Computed values

We ran revTPSS on inverse Heusler Fe2CoSi (space group F-43m) and found that its formation energy from the elements is -0.46 eV per atom.

When Pt₂La₂IBr (space group C2/m, #12) is calculated with r2SCAN+D3(BJ), the formation energy from the elements is -1.66 eV per atom.

We ran hybrid DFT (HSE06) on AlRhZnTa (space group F-43m, #216) and found that its formation energy from the elements is -0.43 eV per atom.

When WTaS₄ (space group P-6m2, #187) is calculated with HSE06+D3(BJ), the formation energy from the elements is -1.13 eV per atom.

We ran PET-OMAD-S (machine-learned potential) on Cd₃AgLa₂ (space group P-6m2, #187) and found that its formation energy from the elements is -0.37 eV per atom.

We ran DFT (LDA) on ScIn2N3 (space group Imm2) (remark: doubtful: it includes the strain energy of another functional's geometry) and found that its formation energy from the elements is -0.73 eV per atom.

We ran DFT (LDA) on CdPtV₆ (space group Pm-3, #200) and found that its formation energy from the elements is -0.10 eV per atom.

When CuIr₂W (space group I4/mmm, #139) is calculated with DFT (LDA), the formation energy from the elements is -0.17 eV per atom.